DFT results

crystal  symmetry  system  functional  remark  substitution energy [eV]
Rh5Pt7  C2/m  Pd substituting for Pt (next to 6 Pt and 6 Rh), 1 in 21  r²SCAN  -  0.1
Ti₂AlC MAX phase  -  substitutional Sb impurity at the Ti site (SbTi), 1 of 16 replaced  r²SCAN  -  4.5
ZnIrF₆  #148  substitutional Nb impurity at the Ir site (NbIr), 1 of 4 replaced  r²SCAN  doubtful  -9.1
Au₅AgGa₂  #140  substitutional Cu impurity at the Ag site (CuAg), 1 of 4 replaced  r²SCAN  -  0.1
TaB₂ (tantalum diboride)  #164  substitutional Re impurity at the Ta site (ReTa), 1 of 18 replaced  GGA-PBEsol  -  2.8
Pb₄Sn₂S₅Se  #6  substitutional P impurity at the S site (PS) (site 1 of 5), 1 of 20 replaced  HSE  doubtful: it includes the strain energy of another functional's geometry  1.7
Fe₅Si₃  #193  substitutional vanadium impurity at the Fe site (8-fold site), 1 of 20 replaced  PET-OMat-S (machine-learned potential)  -  0.5
wurtz-stannite MgCu₂SiSe₄  -  substitutional Ag impurity at the Si site (AgSi), 1 of 4 replaced  HSE  doubtful: it includes the strain energy of another functional's geometry  3.7
spinel magnesium orthogermanate  -  substitutional Ga impurity at the Ge site (GaGe), 1 of 8 replaced  r²SCAN  -  2.2
PtN₂ (platinum pernitride)  #205  substitutional Rh impurity at the Pt site (RhPt), 1 of 16 replaced  HSE  doubtful: it includes the strain energy of another functional's geometry  0.1
NiAgCu2In8  C222  Li substituting for Cu (next to 8 In and 2 Ni), 1 in 6  GGA-PBEsol  -  -0.4
Ti₃InAl₂  #123  substitutional Nb impurity at the Ti site (NbTi) (next to 8 Al and 4 Ti), 1 of 12 replaced  HSE  -  0.1
Ca₃Au₄Sn  #166  substitutional Pt impurity at the Au site (PtAu) (14-fold site), 1 of 16 replaced  DFT-LDA  doubtful: it includes the strain energy of another functional's geometry  0.0
MnGaGe  #129  substitutional Si impurity at the Ge site (SiGe), 1 of 8 replaced  r²SCAN+rVV10  doubtful: it includes the strain energy of another functional's geometry  -0.2
Cs₂AgInCl₆ (cesium silver indium chloride)  #139  substitutional Se impurity at the Cl site (SeCl), 1 of 18 replaced  HSE  -  2.9
Hf2Ta4C5  C2/m  B substituting for C (next to 6 Hf), 1 in 15  r²SCAN  -  0.8